DFT results

## MgAu₂In in Pmmn, No. 59
r²SCAN results
V_zz(Au): 2.34 ×10²¹ V/m²
asymmetry parameter η of the Au EFG tensor: 0.19

## Rh₈Ir₂Pt in C2/m, No. 12
r²SCAN results
V_zz(Ir): -0.67 ×10²¹ V/m²
asymmetry parameter η of the Ir EFG tensor: 0.18
magnitude of the Ir quadrupole coupling constant: 13.2 MHz
highest zero-field quadrupole resonance frequency of the Ir nuclei: 6.61 MHz
V_zz(Pt): -0.78 ×10²¹ V/m²
asymmetry parameter η of the Pt EFG tensor: 0.59

## Ti₅IrZn₂ in I4/mmm, No. 139
r²SCAN results
V_zz(Ir): 16.3 ×10²¹ V/m²
asymmetry parameter η of the Ir EFG tensor: 0.01
magnitude of the Ir quadrupole coupling constant: 322 MHz
highest zero-field quadrupole resonance frequency of the Ir nuclei: 161 MHz

## YScAu in Pnma, No. 62
r²SCAN results
V_zz(Au): 26.3 ×10²¹ V/m²
asymmetry parameter η of the Au EFG tensor: 0.62
magnitude of the Au quadrupole coupling constant: 348 MHz
highest zero-field quadrupole resonance frequency of the Au nuclei: 185 MHz